rock salt TlBr, neutral interstitial hydrogen atom (H_i), 32-atom cell, Br-rich
functional: r²SCAN
remark: doubtful: it includes the strain energy of another functional's geometry
defect formation energy: 2.1 eV